GGA-PBE gives NiO$_{8}$Pt$_{3}$ [P$\bar{3}$m1, trigonal] (remark: doubtful: it includes the strain energy of another functional's geometry) an alloy formation enthalpy from the P$\bar{3}$m1 parent compounds NiO$_{2}$ and PtO$_{2}$ of 12.94 meV per atom.